Simulation summary

r²SCAN run on Hf6FeTe2 [P-62m] finished: plasma frequency = 3.30 eV, Fermi-surface rms average of v_F = 4.14 ×10⁵ m/s, ρ·λ = 19.2 ×10⁻¹⁶ Ω m², minimum plasma frequency = 1.71 eV, plasma frequency along the direction where it is highest = 5.18 eV, ρ × λ (best axis) = 7.97 ×10⁻¹⁶ Ω m²
r²SCAN run on CaPtAuAl5 [No. 44] finished: plasma frequency = 5.14 eV, Fermi-surface rms average of v_F = 8.83 ×10⁵ m/s, ρ·λ = 17.2 ×10⁻¹⁶ Ω m², minimum plasma frequency = 4.91 eV, plasma frequency along the direction where it is highest = 5.46 eV, ρ × λ (best axis) = 15.1 ×10⁻¹⁶ Ω m²
r²SCAN run on Y3Ni7Si4 [C2/m] finished: plasma frequency = 2.47 eV, Fermi-surface rms average of v_F = 2.56 ×10⁵ m/s, ρ·λ = 22.5 ×10⁻¹⁶ Ω m², minimum plasma frequency = 2.00 eV, plasma frequency along the direction where it is highest = 2.98 eV, ρ × λ (best axis) = 14.4 ×10⁻¹⁶ Ω m²
r²SCAN run on Y2MgNi2 [No. 127] finished: plasma frequency = 3.51 eV, Fermi-surface rms average of v_F = 3.72 ×10⁵ m/s, ρ·λ = 15.9 ×10⁻¹⁶ Ω m², minimum plasma frequency = 3.46 eV, plasma frequency along the direction where it is highest = 3.54 eV, ρ × λ (best axis) = 14.4 ×10⁻¹⁶ Ω m²
r²SCAN run on Ba5Pd3 [No. 12] finished: plasma frequency = 1.74 eV, Fermi-surface rms average of v_F = 2.59 ×10⁵ m/s, ρ·λ = 44.9 ×10⁻¹⁶ Ω m², minimum plasma frequency = 1.69 eV, plasma frequency along the direction where it is highest = 1.80 eV, ρ × λ (best axis) = 42.5 ×10⁻¹⁶ Ω m²
r²SCAN run on Sr3Ga4Sn2 [No. 12] finished: plasma frequency = 2.78 eV, Fermi-surface rms average of v_F = 5.60 ×10⁵ m/s, ρ·λ = 37.3 ×10⁻¹⁶ Ω m², minimum plasma frequency = 2.40 eV, plasma frequency along the direction where it is highest = 3.04 eV, ρ × λ (best axis) = 30.0 ×10⁻¹⁶ Ω m²
r²SCAN run on Ba2LaAu [P4mm] finished: plasma frequency = 2.18 eV, Fermi-surface rms average of v_F = 3.17 ×10⁵ m/s, ρ·λ = 36.4 ×10⁻¹⁶ Ω m², minimum plasma frequency = 1.37 eV, plasma frequency along the direction where it is highest = 2.49 eV, ρ × λ (best axis) = 28.6 ×10⁻¹⁶ Ω m²
r²SCAN run on AgInGa [F-43m] finished: plasma frequency = 8.38 eV, Fermi-surface rms average of v_F = 13.4 ×10⁵ m/s, ρ·λ = 9.61 ×10⁻¹⁶ Ω m²
r²SCAN run on Sc2ZrPd5 [No. 55] finished: plasma frequency = 3.57 eV, Fermi-surface rms average of v_F = 3.97 ×10⁵ m/s, ρ·λ = 17.0 ×10⁻¹⁶ Ω m², minimum plasma frequency = 3.33 eV, plasma frequency along the direction where it is highest = 3.98 eV, ρ × λ (best axis) = 13.8 ×10⁻¹⁶ Ω m²
r²SCAN run on Zr5B2Te [No. 140] finished: plasma frequency = 2.60 eV, Fermi-surface rms average of v_F = 2.49 ×10⁵ m/s, ρ·λ = 19.6 ×10⁻¹⁶ Ω m², minimum plasma frequency = 2.49 eV, plasma frequency along the direction where it is highest = 2.81 eV, ρ × λ (best axis) = 16.8 ×10⁻¹⁶ Ω m²
r²SCAN run on ThGe2 [Cmmm] finished: plasma frequency = 3.35 eV, Fermi-surface rms average of v_F = 5.69 ×10⁵ m/s, ρ·λ = 28.4 ×10⁻¹⁶ Ω m², minimum plasma frequency = 1.91 eV, plasma frequency along the direction where it is highest = 4.05 eV, ρ × λ (best axis) = 20.6 ×10⁻¹⁶ Ω m²
r²SCAN run on Ba2GaAl7 [P-4m2] finished: plasma frequency = 3.56 eV, Fermi-surface rms average of v_F = 7.18 ×10⁵ m/s, ρ·λ = 30.0 ×10⁻¹⁶ Ω m², minimum plasma frequency = 1.92 eV, plasma frequency along the direction where it is highest = 4.14 eV, ρ × λ (best axis) = 22.8 ×10⁻¹⁶ Ω m²
r²SCAN run on HfCu2Zn [No. 194] finished: plasma frequency = 4.36 eV, Fermi-surface rms average of v_F = 4.84 ×10⁵ m/s, ρ·λ = 13.1 ×10⁻¹⁶ Ω m², minimum plasma frequency = 3.17 eV, plasma frequency along the direction where it is highest = 4.84 eV, ρ × λ (best axis) = 10.8 ×10⁻¹⁶ Ω m²
r²SCAN run on Ca4RhBi [No. 15] finished: plasma frequency = 1.85 eV, Fermi-surface rms average of v_F = 3.27 ×10⁵ m/s, ρ·λ = 49.8 ×10⁻¹⁶ Ω m², minimum plasma frequency = 1.43 eV, plasma frequency along the direction where it is highest = 2.16 eV, ρ × λ (best axis) = 37.4 ×10⁻¹⁶ Ω m²
r²SCAN run on TaNbGe2As2 [No. 99] finished: plasma frequency = 2.46 eV, Fermi-surface rms average of v_F = 3.59 ×10⁵ m/s, ρ·λ = 32.8 ×10⁻¹⁶ Ω m², minimum plasma frequency = 2.21 eV, plasma frequency along the direction where it is highest = 2.57 eV, ρ × λ (best axis) = 28.9 ×10⁻¹⁶ Ω m²
r²SCAN run on TiSb [P63/mmc] finished: plasma frequency = 1.56 eV, Fermi-surface rms average of v_F = 1.98 ×10⁵ m/s, ρ·λ = 45.8 ×10⁻¹⁶ Ω m², minimum plasma frequency = 0.97 eV, plasma frequency along the direction where it is highest = 1.79 eV, ρ × λ (best axis) = 36.7 ×10⁻¹⁶ Ω m²
r²SCAN run on ZnPd2AuO6 [No. 65] finished: plasma frequency = 1.82 eV, Fermi-surface rms average of v_F = 3.70 ×10⁵ m/s, ρ·λ = 58.2 ×10⁻¹⁶ Ω m², minimum plasma frequency = 0.57 eV, plasma frequency along the direction where it is highest = 2.95 eV, ρ × λ (best axis) = 23.1 ×10⁻¹⁶ Ω m²
r²SCAN run on Y2CuS4 [No. 11] finished: plasma frequency = 3.23 eV, Fermi-surface rms average of v_F = 10.1 ×10⁵ m/s, ρ·λ = 47.4 ×10⁻¹⁶ Ω m², minimum plasma frequency = 0.10 eV, plasma frequency along the direction where it is highest = 5.60 eV, ρ × λ (best axis) = 15.8 ×10⁻¹⁶ Ω m²
r²SCAN run on CaZn2 [No. 227] finished: plasma frequency = 5.97 eV, Fermi-surface rms average of v_F = 7.42 ×10⁵ m/s, ρ·λ = 11.1 ×10⁻¹⁶ Ω m²
r²SCAN run on GdMn4Al8 [No. 139] finished: plasma frequency = 3.70 eV, Fermi-surface rms average of v_F = 4.31 ×10⁵ m/s, ρ·λ = 18.2 ×10⁻¹⁶ Ω m², minimum plasma frequency = 3.51 eV, plasma frequency along the direction where it is highest = 3.79 eV, ρ × λ (best axis) = 18.1 ×10⁻¹⁶ Ω m²
r²SCAN run on PuRh2Au [P4/mmm] finished: plasma frequency = 4.72 eV, Fermi-surface rms average of v_F = 4.40 ×10⁵ m/s, ρ·λ = 12.1 ×10⁻¹⁶ Ω m², minimum plasma frequency = 4.38 eV, plasma frequency along the direction where it is highest = 4.88 eV, ρ × λ (best axis) = 11.1 ×10⁻¹⁶ Ω m²
r²SCAN run on EuHg [No. 221] finished: plasma frequency = 4.17 eV, Fermi-surface rms average of v_F = 5.33 ×10⁵ m/s, ρ·λ = 16.1 ×10⁻¹⁶ Ω m²
r²SCAN run on MnCoB [No. 69] finished: plasma frequency = 3.11 eV, Fermi-surface rms average of v_F = 3.11 ×10⁵ m/s, ρ·λ = 16.5 ×10⁻¹⁶ Ω m², minimum plasma frequency = 2.51 eV, plasma frequency along the direction where it is highest = 4.01 eV, ρ × λ (best axis) = 10.2 ×10⁻¹⁶ Ω m²
r²SCAN run on Au3GeBi [No. 74] finished: plasma frequency = 5.44 eV, Fermi-surface rms average of v_F = 8.86 ×10⁵ m/s, ρ·λ = 15.5 ×10⁻¹⁶ Ω m², minimum plasma frequency = 3.41 eV, plasma frequency along the direction where it is highest = 6.27 eV, ρ × λ (best axis) = 11.9 ×10⁻¹⁶ Ω m²
r²SCAN run on U3Np2PuN6 [No. 12] finished: plasma frequency = 1.66 eV, Fermi-surface rms average of v_F = 1.77 ×10⁵ m/s, ρ·λ = 34.7 ×10⁻¹⁶ Ω m², minimum plasma frequency = 1.41 eV, plasma frequency along the direction where it is highest = 1.90 eV, ρ × λ (best axis) = 28.6 ×10⁻¹⁶ Ω m²
r²SCAN run on La2Pt3Ga4Al [No. 115] finished: plasma frequency = 4.35 eV, Fermi-surface rms average of v_F = 5.13 ×10⁵ m/s, ρ·λ = 14.5 ×10⁻¹⁶ Ω m², minimum plasma frequency = 2.68 eV, plasma frequency along the direction where it is highest = 4.98 eV, ρ × λ (best axis) = 11.2 ×10⁻¹⁶ Ω m²
r²SCAN run on SrLaCo2Si2 [No. 99] finished: plasma frequency = 2.04 eV, Fermi-surface rms average of v_F = 2.40 ×10⁵ m/s, ρ·λ = 30.4 ×10⁻¹⁶ Ω m², minimum plasma frequency = 1.87 eV, plasma frequency along the direction where it is highest = 2.11 eV, ρ × λ (best axis) = 28.0 ×10⁻¹⁶ Ω m²
r²SCAN run on Mn5Si [No. 12] finished: plasma frequency = 3.64 eV, Fermi-surface rms average of v_F = 3.50 ×10⁵ m/s, ρ·λ = 14.1 ×10⁻¹⁶ Ω m², minimum plasma frequency = 2.84 eV, plasma frequency along the direction where it is highest = 4.46 eV, ρ × λ (best axis) = 10.6 ×10⁻¹⁶ Ω m²
r²SCAN run on VFe14Si [No. 65] finished: plasma frequency = 3.66 eV, Fermi-surface rms average of v_F = 3.32 ×10⁵ m/s, ρ·λ = 14.6 ×10⁻¹⁶ Ω m², minimum plasma frequency = 3.48 eV, plasma frequency along the direction where it is highest = 3.80 eV, ρ × λ (best axis) = 14.1 ×10⁻¹⁶ Ω m²
r²SCAN run on Sc4Bi2N [No. 139] finished: plasma frequency = 2.74 eV, Fermi-surface rms average of v_F = 3.14 ×10⁵ m/s, ρ·λ = 22.7 ×10⁻¹⁶ Ω m², minimum plasma frequency = 2.09 eV, plasma frequency along the direction where it is highest = 3.01 eV, ρ × λ (best axis) = 19.4 ×10⁻¹⁶ Ω m²
r²SCAN+rVV10 run on Ba4Rh [No. 64] finished: plasma frequency = 1.81 eV, Fermi-surface rms average of v_F = 3.00 ×10⁵ m/s, ρ·λ = 47.1 ×10⁻¹⁶ Ω m², minimum plasma frequency = 1.73 eV, plasma frequency along the direction where it is highest = 1.92 eV, ρ × λ (best axis) = 41.2 ×10⁻¹⁶ Ω m²
r²SCAN run on CeCu2Al5 [Immm] finished: plasma frequency = 3.75 eV, Fermi-surface rms average of v_F = 5.29 ×10⁵ m/s, ρ·λ = 20.6 ×10⁻¹⁶ Ω m², minimum plasma frequency = 3.36 eV, plasma frequency along the direction where it is highest = 4.14 eV, ρ × λ (best axis) = 17.6 ×10⁻¹⁶ Ω m²